First-principles data

Q: What does GGA-PBEsol give for the band of the O-H stretch of hydrogen-bonded OH bonded to Si (the higher in wavenumber of 2 such; one mode per cell) at the reacting site after the step O-SiH3* + H2O → O-SiH2(OH)* + H2 (earlier: SiH3(NiPr2) binds at O-H and loses NiPr2 as HNiPr2) on α-cristobalite SiO2(101) with 4.9 single silanols per nm² (1.6 nm² cell) (remark: such values missed their lab check in r2SCAN+rVV10; the product may have lower forms)?
A: The harmonic frequency is 3381 1/cm.

Q: What does HSE06 at r2SCAN's lattice give for the C<sub>i</sub>–H<sub>i</sub> pair in Si (charge +1, Cs symmetry, local vibrational mode: the 2nd highest of 7, a bend or wag of H across its bond to C)?
A: The harmonic mode frequency ω (64-site supercell, Brillouin zone sampled at one point) is 1083 1/cm.

Q: What does rev-vdW-DF2 give for the band of the O-H stretch of hydrogen-bonded OH bonded to two Al (2 modes per cell) at the reacting site before the step O-H* + HfI4 → O-HfI3* + HI on hydroxylated α-Al2O3(0001), with 15.3 bridging OH per nm² (1.4 nm² cell) (remark: such values missed their lab check in r2SCAN+rVV10)?
A: The ω<sub>harm</sub> (intensity-weighted mean) is 3425 1/cm.

Task: estimate the PBEsol at r2SCAN's lattice result for B on Hf's site in monoclinic HfO2 (space group P21/c) (charge -1, C1 symmetry, local vibrational mode: the 3rd highest of 3, mostly of atoms other than the defect's B) (remark: its lab check passed, but had no case like this).
Answer: harmonic vibrational frequency 947 1/cm

Task: estimate the r2SCAN+rVV10 result for the band of the symmetric C-H stretch of CH3 bonded to Si (3 modes per cell) at the reacting site after the step N-H* + SiMe3Cl → N-SiMe3* + HCl on (0001)-oriented β-Si<sub>3</sub>N<sub>4</sub> with 6.0 NH<sub>2</sub> and 6.0 NH surface species per nm² (1.5 nm² cell) (remark: such values missed their lab check in r2SCAN+rVV10; the product may have lower forms).
Answer: ω<sub>harm</sub> (intensity-weighted mean) 3004 1/cm, anharmonic frequency (Morse estimate) 2876 1/cm and vibrational wavenumber in the harmonic approximation with hydrogen exchanged for deuterium 2158 1/cm